DFT results

With HSE06 ΔSCF on r2SCAN+rVV10 geometries, we obtain for an Al atom (bonded to 3 C, and to N of the surface) of intact adsorbed AlEt3 on Si(100)-(2×1), with one NH2 and one H on each dimer, and every NH2 on the same side of the row (coverage 0.85 per nm²) (remark: not checked against measurements) a core-level Al 2p3/2 binding-energy shift (relative to Al bonded to 3 C in gaseous AlEt3) of -2.90 eV.
With r2SCAN ΔSCF on r2SCAN+rVV10 geometries, we obtain for an Al atom (in AlBr; bonded to Br, and to 3 O of the surface) of the adsorbed product of the step O-H* + O-AlBr2* → (O)2AlBr* + HBr (earlier: AlBr3 monomer binds at O-H and loses Br as HBr) on hydroxylated α-Al2O3(0001) (15.3 bridging OH/nm²) (coverage 0.73 per nm²) (remark: not checked against measurements; the product may have lower forms) a core-level Al 2p3/2 binding-energy shift (relative to Al bonded to 3 Br in gaseous AlBr3) of -4.39 eV, an initial-state part of the Al 2p3/2 shift (relative to Al bonded to 3 Br in gaseous AlBr3) of -3.95 eV and a final-state (screening) part of the Al 2p3/2 shift (relative to Al bonded to 3 Br in gaseous AlBr3) of -0.44 eV.
Calculations on a surface Al atom (bonded to F and 3 N; 1.7 Å below the adsorbate-free surface's top heavy atom; one of 3 alike) beside intact adsorbed SiMe3(NMe2) on F-covered AlN(0001) (3 F per 4 topmost Al) (coverage 1.00 per nm²) with HSE06 ΔSCF on r2SCAN+rVV10 geometries (remark: its lab check passed, but had no case like this; the slab has an unscreened polarization field; the slab's own field lowers the top's lines by roughly 0.55 eV against the substrate's; a bond of the surface opens) yield a core-level Al 2p3/2 binding-energy shift (relative to the substrate's own line) of -0.45 eV.
With PBEsol ΔSCF on r2SCAN+rVV10 geometries, we obtain for an Al atom (bonded to 2 C and Cl, and to N of the surface) of intact adsorbed AlMe2Cl on amorphous Si3N4 surface with F and NH densities of 4.3 and 4.3 nm⁻², respectively (coverage 0.86 per nm²) (remark: not checked against measurements; one small patch, and a learned potential made the glass; the surface is metastable, as it has a lower form) a core-level Al 2p3/2 binding-energy shift (relative to Al bonded to 2 C and Cl in gaseous AlMe2Cl) of -2.70 eV.